Calculated properties

[ωB97X-D3(BJ)] prereaction complex for gas-phase formation of V(NH₂NH)Cl₃ and HCl from VCl₄ and N₂H₄ by protonolysis, spin doublet: distance between the H and Cl atoms that become bonded in the reaction = 2.66 angstrom, hydrogen-chlorine bond order from Mayer analysis for the bond that the reaction forms = 0.03
[r²SCAN] TaN in No. 187, chlorine interstitial, ground-state site, kick-out geometry with Cl on the N site, Cl neighbors: 6 Ta and 4 N, matrix N shifted off-lattice: q_Bader(Cl) = -0.91 e, V_Bader(Cl) = 12.9 Å^3
[HSE06] wurtzite AlN in P63mc, C on N's site next to Ca on Al's site, charge -1, spin 1/2, about C3v symmetry, nucleus: Al with 3 N at 1.89 to 1.90 Å and 1 C at 1.92 Å, 1.92 Å from the atom with the most spin, mean of 3 alike (remark: the isotropic part lacks core polarization): ²⁷Al principal hyperfine constant A_ii (smallest in magnitude) = -30.6 MHz, principal ²⁷Al hyperfine coupling of second-largest magnitude = -33.8 MHz, largest-magnitude principal value of the ²⁷Al hyperfine tensor = -34.4 MHz
[GGA-PBEsol] tetragonal (P42/nmc) Hf0.5Zr0.5O2 with Lu on 6.25% of the cation sites and compensating vacancies on 1.56% of the O sites, clamped to the polar phase's (111) plane at -2% biaxial strain, in its own lowest orientation, one quasi-random Hf15Zr15Lu2O63 cell (remark: the same calculation in r2SCAN+rVV10 missed its lab check; the tetragonal cell is distorted, and is tetragonal only on average): total energy relative to the ferroelectric orthorhombic (Pca2_1) film = 2.0 meV per formula unit
[r2SCAN+rVV10] Si monomer on Rh(100) (remark: the program warned about an electronic state): shortest interatomic distance to Rh at the equilibrium adsorption site (lowest in energy) = 2.31 angstrom, height h at the preferred adsorption site, above the top atom of the clean surface = 1.29 angstrom, q_Bader at the most stable adsorption site = 0.92 e, absolute Hirshfeld spin moment of the adatom at its most stable site = 0.00 μB
[harmonic transition-state theory on r2SCAN+rVV10//rev-vdW-DF2] reaction TiF4* + Si* → TiF3* + SiF* on Si/Ti-terminated C54-TiSi2(131) (axes a < b < c) (remark: the same calculation in rev-vdW-DF2 missed its lab check on barriers): base-10 logarithm of the per-site forward rate constant in s⁻¹ at 200 °C and unit coverages = 1.3, base-10 logarithm of the per-site forward rate constant in s⁻¹ at 300 °C and unit coverages = 3.4, base-10 logarithm of the per-site forward rate constant in s⁻¹ at 400 °C and unit coverages = 4.8, 300 °C reverse rate constant per site at unit coverages, log10(k/s⁻¹) = 2.9
[r2SCAN+rVV10] a single W adatom on Cu(110) under 3% of biaxial compression (remark: the adatom is metastable, as it's lower once it enters or rearranges the surface; the adatom is partly embedded, or the surface buckles under it): energy change upon incorporation by exchange with a surface atom = -0.229 eV
[ωB97M-V/SMD//B3LYP-D4] SiH(OH)₂-GeH₃ + ClO⁻ reaction in aqueous solution (Si–Ge bond oxidation, SiGe cluster model), 3 more waters included explicitly, 1 mol dm⁻³ etchant, oxidation proceeds stepwise (remark: this method missed its lab check; only the oxidant's O transfer was searched, and its Cl transfer may be much faster; ωB97M-V's barriers for Ge and SiGe are far above those from measured etch rates): Gibbs free energy barrier at 25 °C (largest rise from the reactants or any preceding minimum) = 34.7 kJ mol⁻¹, lg(k/s⁻¹) per bond from Eyring theory at 25 °C and c(etchant) = 1 mol/L = 6.7, log k_2 (Eyring, per bond, k_2 in M⁻¹ s⁻¹, 25 °C, infinite dilution) = 6.7
[r2SCAN+rVV10] aniline adsorbed on bare amorphous HfO2, coverage 0.84 per nm², intact (remark: one small patch, and a learned potential made the glass): shortest adsorbate–surface N–Hf distance = 2.35 angstrom, shortest donor-H-to-acceptor distance in N-H···O hydrogen bonds from the adsorbate = 2.26 angstrom, largest adsorption-induced change in C-N bond length = 0.050 angstrom, largest adsorption-induced change in N-H bond length = 0.018 angstrom
[LAK ΔSCF on r2SCAN geometries] ZrO₂ (monoclinic, (010) orientation) between TiN(001) electrode layers, added Cl atom (bonded to 2 Zr at 2.53 to 2.61 Å and 1 Ti at 2.54 Å; 2.3 Å into the monoclinic ZrO2(010) from the electrode's outer plane) at Cl on O's site (2.3 Å into the monoclinic ZrO2(010) from the electrode's outer plane) in a stack (remark: atoms' shifts narrowly missed their lab check; one small model of the interface; the stack has a lower, rebuilt form; includes a wider rearrangement of the stack; the stack's own moments are left out; the oxide's binding energies are probably too high): Cl 2p3/2 core-electron binding energy (CEBE) from the Fermi level, with one-line calibration to experiment = 199.97 eV
[PBE0-D3(BJ)/SMD//B3LYP-D4] the aqueous cleavage of the Si-N bond of Si(NH2)F2-N(SiH3)2 (a cluster model of silicon nitride) by H3PO4 with H3O⁺, 3 further explicit waters, etchant at 1 mol/L, its parts already together, associative path (remark: this method missed its lab check; no saddle was found, so a constrained structure stands in for it): Gibbs free energy change at 25 °C from the separated reactants to transition state 1 (Si-O bond-forming step) = 11.4 kJ mol⁻¹
[r²SCAN] amorphous Ga-Zn oxide (Ga:Zn = 2:1), Ga atom (with a share of the trapped electrons; neighbours O at 1.85, 1.85 and 1.89 Å; nearest metal Ga at 2.38 Å; 4.75 Å from the defect) at interstitial H (charge -1; as a hydroxyl; nearest metals Ga at 2.4 Å, Zn at 2.5 Å, Ga at 2.7 Å, Zn at 2.8 Å and Ga at 2.9 Å) (remark: such values missed their lab check; a learned potential made the glass; metals trap two of the electrons; includes a lasting rearrangement of the glass): C_Q (e²qQ/h) of ⁷¹Ga = 16.0 MHz, electric field gradient asymmetry parameter = 0.65
[r2SCAN+rVV10] hydroxylated anatase TiO₂(001) (4.7 terminal OH nm⁻²), reaction O-H* + MgCp2 → O-Mg(C5H5)* + CpH (first ligand exchange), in-plane supercell area 1.28 nm² (remark: this method missed its lab check on barriers; charge probably enters the slab's conduction band, so it's sensitive to the k-mesh and method): ΔE_TS with reactants at infinite separation as reference = -0.49 eV, reverse activation barrier measured from the adsorbed final state = 0.59 eV
[HISS] Zn_Hf point defect close to the interface of amorphous HfO₂ on amorphous InGaZn₄O₇, within a-HfO₂, 1.0 Å beyond interface 2, first shell of 7 O (remark: one site in one model; a metastable level in HSE06; involves a charge at which the stack's own anions bond to each other; the same calculation in HSE06 missed its lab check): 0/-1 CTL referenced to the VBM of amorphous InGaZn₄O₇ = 2.84 eV
[r2SCAN ΔSCF on HSE06 geometries] m-HfO₂(001)/a-SiO₂ heterostructure, O atom (bonded to 1 Si at 1.62 Å and 2 Hf at 2.08 to 2.48 Å; 2.8 Å from the defect's centre; 0.2 Å into the monoclinic HfO2 from the interface) at an O vacancy (charge 0; 0.6 Å into the amorphous SiO2 from the interface) in a stack (remark: atoms' shifts narrowly missed their lab check; one small model of the interface): ΔBE (O 1s, same atom, with defect minus without) = -0.06 eV
[RPBE-D3//r2SCAN+rVV10] SiH₂Cl₂ on hydroxylated MgO(111) bearing 13.1 bridging OH groups per nm², 1.09 intact molecules per nm² (remark: not checked against measurements; at best metastable, as a reacted form is lower in r2SCAN+rVV10; a bond of the surface opens): adsorption energy, negative when adsorption is favourable = -1.00 eV
[HSE06 ΔSCF on r2SCAN+rVV10 geometries] bare amorphous Al2O3, surface O atom (bonded to 2 Al; 3.7 Å below the adsorbate-free surface's top heavy atom) beside reacted EtOH (split into C2H5O (on Al) and H (on O)), coverage 0.90 per nm² (remark: one small patch, and a learned potential made the glass; other products may be lower): binding energy E_b of the oxygen 1s level with respect to the vacuum level of the surface without adsorbates (calibrated to one measured line) = 535.47 eV, O 1s CLS relative to the substrate component = -1.36 eV
[HSE06] β-Si₃N₄ in No. 176, vacancy on the nitrogen sublattice complexed with an aluminum-on-silicon substitution, nitrogen site having 3 silicon neighbours, mean distance 1.73 Å, excess of spin-up over spin-down worth 0 μB at charge 0 and 1 μB at charge -1 (remark: such values missed their lab check): reorganization energy in charge state 0, from the optimized geometry of charge state -1 = 1.05 eV, Huang–Rhys factor on the q = 0 potential energy surface, starting from the q = -1 structure = 29, accepting-mode phonon energy ħΩ for charge state 0, along the 0/-1 configuration coordinate = 30 meV, reorganization energy in charge state -1, from the optimized geometry of charge state 0 = 1.15 eV, Huang–Rhys factor on the q = -1 potential energy surface, starting from the q = 0 structure = 27, accepting-mode phonon energy ħΩ for charge state -1, along the 0/-1 configuration coordinate = 37 meV
[transition-state theory on ωB97M-V//r2SCAN+rVV10 with a CCSD(T) cluster correction] hydrogen-covered germanium (001) 2×1 surface, reaction SiHCl3(g) + H* → SiHCl2* + HCl(g) (exchange with a surface group; the two bonds swap partners) at a surface Ge atom, in-plane supercell area 2.56 nm² (remark: not checked against measurements): log10 of the reaction rate per free site in s⁻¹ from the gas at 1 Torr and 300 °C = -12.4, log10 of the reaction rate per free site in s⁻¹ from the gas at 1 Torr and 400 °C = -10.2, log10 of the reaction rate per free site in s⁻¹ from the gas at 1 Torr and 500 °C = -8.6, log10[k(300 °C)/s⁻¹], starting from the adsorbed state = -4.4, log10[k(400 °C)/s⁻¹], starting from the adsorbed state = -1.8, log10[k(500 °C)/s⁻¹], starting from the adsorbed state = 0.1
[r2SCAN with HSE06 band edges] Al₃GaP₄ in No. 215, sulfur-on-phosphorus substitution, alloy with ordered site occupancies (remark: a further charge may be stable; this method missed its lab check): highest stable charge state = 1 e, lower end of the stable charge-state range = 0.00 e
[ωB97M-V/SMD//B3LYP-D4] hydrolysis of the Si–N bond in the silicon nitride cluster model Si(NH₂)₂(OH)-NHSiH₃ by water in aqueous solution, no extra explicit waters, [etchant] = 1 mol/L, by an associative mechanism (remark: this method missed its lab check): electronic energy of the entrance-channel complex relative to the separated-reactant asymptote = -20.3 kJ mol⁻¹, ΔE_el(separated reactants → TS1, Si–O formation + H transfer) = 61.1 kJ mol⁻¹, relative electronic energy of the adduct intermediate (separated reactants set to zero) = -55.9 kJ mol⁻¹, electronic energy ΔE_el of the second TS (H transfer with rupture of the Si–N bond) referenced to the infinitely separated reactants = 59.3 kJ mol⁻¹, electronic energy of the post-reactive complex measured from the reactants at infinite separation = -51.3 kJ mol⁻¹
[GGA-PBEsol] sodium and scandium co-doped ZnO, hexagonal BN-like polymorph with planarity enforced, 8.33% and 8.33% of cation sites respectively, unstressed, disorder represented by a single Zn₄₀Na₄Sc₄O₄₈ quasirandom cell (remark: not checked against measurements): a-axis length = 3.461 angstrom, c lattice parameter = 4.472 angstrom
[optB88-vdW//rev-vdW-DF2] bond scission NH₃(a) → NH₂(a) + H(a) on Mo(321) with an ethylbenzene adlayer of 1.2 molecules/nm², 1.67 nm² cell, PhEt: ethylbenzene (remark: the same calculation in rev-vdW-DF2 missed its lab check on clean surfaces' barriers): activation barrier relative to the adsorbed reactant = 0.59 eV, activation energy of the reverse reaction from the separately adsorbed products = 2.04 eV
[optB88-vdW//rev-vdW-DF2] surface reaction CHC_ads → C2_ads + H_ads on RuAl(110), Al/Ru termination (remark: not checked against measurements): ΔE of reaction with adsorbates at infinite separation = 0.31 eV
[r2SCAN+rVV10 with HSE06 band edges] Al₄Sb₃As in No. 215, silicon interstitial, chemically ordered alloy, growth conditions giving the lowest formation energy, Δμ(Si) = 0 eV with respect to elemental Si (remark: a lower state may be missing; not checked against measurements): defect formation energy at the valence band maximum (q = +2) = 1.12 eV, defect formation energy at the valence band maximum (q = +1) = 2.33 eV, defect formation energy at the valence band maximum (q = 0) = 3.16 eV, defect formation energy at the valence band maximum (q = -1) = 4.62 eV, defect formation energy at the valence band maximum (q = -2) = 6.03 eV, formation energy with the Fermi level at midgap = 2.55 eV
[HSE06 on r2SCAN geometries] amorphous In-Ga-Zn oxide (In:Ga:Zn = 1:1:2), O atom (bonded to 4 Zn; 3.08 Å from the defect) at interstitial H (charge +1; as a hydroxyl; nearest metals Zn at 2.4 Å, In at 2.6 Å, In at 2.7 Å, Zn at 2.9 Å and Zn at 3.0 Å) (remark: such values missed their lab check; a learned potential made the glass): ¹⁷O QCC (C_Q) = 2.52 MHz
[GGA-PBEsol] perovskite superlattice with BaTiO₃ and BaSnO₃ layered parallel to the (001) plane, 1:1 layering, zero stress, Amm2 (remark: not checked against measurements): lowest Γ-point optical phonon frequency (40-atom cell, no LO-TO splitting) = 57 cm-1, frequency of the hardest optical Γ mode in the 40-atom cell with no LO-TO correction = 763 cm-1
[optB86b-vdW on r2SCAN geometries] WC in No. 187, zinc-on-tungsten substitution, rich limits from the elemental reference phases or the onset of spontaneous vacancy formation, neglecting secondary compound phases (remark: not checked against measurements): solution energy of Zn under W-rich conditions, relative to bulk Zn = 4.79 eV, solution energy of Zn under C-rich conditions, relative to bulk Zn = 4.30 eV
[LDA] 6-layer stack of BN in Ab Bc Ab Bc Ca Ab stacking, stacking sequence read from the bottom up, capital letters denote anions (remark: not checked against measurements; the LDA lacks long-range dispersion): binding energy per interface between layers = 10.28 meV/Å^2
[PBEsol ΔSCF on r2SCAN+rVV10 geometries] bare GaN(10-10), O atom (bonded to C) of intact adsorbed CoCp(CO)2, coverage 1.01 per nm² (remark: not checked against measurements): core-level O 1s binding-energy shift (relative to O bonded to C in gaseous CoCp(CO)2) = -0.80 eV
[HSE06 on r2SCAN+rVV10 geometries] a bilayer of BiTeBr (Te-Bi-Br from the bottom) in AbC BaC stacking, sites lettered from the bottom, anions in capitals (remark: not checked against measurements): VBM energy at 0.24 of the way from Γ to K, with the vacuum level above the slab set to zero = -7.005 eV, contribution of layer 1 from the bottom to the valence band maximum = 5 %, contribution of layer 2 from the bottom to the valence band maximum = 95 %, CBM at Γ vs. vacuum (top surface) = -5.551 eV, share of the CBM partial charge density in layer 1 from the bottom = 93 %, share of the CBM partial charge density in layer 2 from the bottom = 7 %
[r2SCAN + Kubo-Greenwood on PBEsol geometries] CoSi₂ in No. 225, random distribution of Ar on the Co sublattice, Co-site fraction 17%, overall site fraction 5.8/100, no phonons, direction-averaged (remark: the lattice partly rebuilt itself on relaxing; a cell changed shape, which a film might not allow): ρ_0 = 281 micro-ohm cm, concentration-normalised residual resistivity of the defects = 48 μΩ cm per % of sites